DFT results

At the HSE06 on r2SCAN+rVV10 geometries level, germanium-doped ZrO₂ in the polar Pca2_1 phase, Ge on 6.25% of cation sites ((001) film, equibiaxial strain 0%, one SQS realization (Zr₃₀Ge₂O₆₄), lowest unconstrained path found for polarization switching in 32 f.u.) shows a calculated energy band gap (at the transition state) of 5.63 eV.
According to HISS, a missing O atom near the interface of SiO₂ with 4H-SiC(11-20) (2.0 Å into the amorphous SiO2 from interface 1, at a site bonded to 2 Si, Fermi level at the VBM of 4H-SiC, against O2 molecules) (remark: one site in one model; not checked against measurements) has a formation energy of the +2 charge state of 5.41 eV, a formation energy of the +1 charge state of 5.56 eV and a formation energy of the 0 charge state of 5.75 eV.
According to r2SCAN+rVV10, a surface Ni atom (bonded to 4 Si, and to 2 C of the adsorbate; 0.2 Å above the adsorbate-free surface's top heavy atom) beside intact adsorbed aniline on bare NiSi(010), in the setting Pnma, whose b is the shortest axis (coverage 0.89 per nm²) (remark: the thin slab distorts; the surface is metastable, as it has a lower form) has a minimum bond distance r_min(Ni–Si) of 2.25 Å, a max. Ni-Si bond distance of 2.36 Å, a shortest Ni(surface)–C(adsorbate) bond length of 2.11 Å and a length of the longest nickel–carbon bond to the adsorbed species of 2.21 Å.
At the harmonic transition-state theory on RPBE//rev-vdW-DF2 level, the reaction CHCHCCHCH* → CHCHC* + C2H2* on Ni-terminated δ-Ni2Si(100) (axes b < a < c) shows a log10 kf(200 °C) in s⁻¹ of -3.1, a log10 kf(300 °C) in s⁻¹ of -0.3, a log10 kf(400 °C) in s⁻¹ of 1.7 and a log10 of the reverse reaction rate per site in s⁻¹ at unit coverages and 300 °C of 4.0.